Computed values

- HfZrTa2Ge2 [I4mm], Nb substituting for Ta, 1 in 10: DFT-HSE06 density of states within about 0.4 eV of the Fermi level 0.359 states/eV per atom